{"formula": "180° DW on (010) in o-ZrO2 (Pca21)", "case": "with the tetragonal pattern reversed and the polar layers in register, which is locally Pbca, strained across the polar axis by 0% along a and +3% along b", "xc": "r2SCAN+rVV10", "mean bond length of Zr (inside a domain) [Å]": 2.175, "mean bond length of Zr (at the wall) [Å]": 2.172, "mean bond length of Zr (at the moving wall's transition state) [Å]": 2.249}